Simulation summary

## Sc4TeSe3 in Pm-3m, cubic
DFT-LDA results
remark: doubtful: it includes the strain energy of another functional's geometry
enthalpy of mixing ΔH_mix from the Fm-3m end members ScSe and ScTe: 52.09 meV/atom